Crystal; Symmetry; Case; Functional; Formation energy [eV per atom]; measured
CuGe2MnNi; Pmma; -; r²SCAN; -0.1; -
O6WY2; P212121; -; r²SCAN; -3.3; O6WY2 (P2/c): formation enthalpy -2929 kJ/mol
SnTeY2; P4/mmm; -; r²SCAN; -1.3; -
BeAlB; F-43m; -; r²SCAN; -0.1; -
CaIn5Mg4; P4/m; -; r²SCAN; -0.2; -
CuPt7Sc4Zr4; P4/mmm; spin-unpolarized; r²SCAN; -1.0; -
CaMg2Sb2; P-3m1; -; r²SCAN; -0.9; -
HgUO4; Cmmm; -; r²SCAN; -2.3; -
Rb2TeI2Cl4; I4/m; -; r²SCAN+rVV10; -1.3; -
CNORb; R-3c; -; r²SCAN; -1.1; -
O6RhSc3; R-3; -; r²SCAN+rVV10; -3.1; -
Hg2O4U; P2/m; -; r²SCAN+rVV10; -2.0; -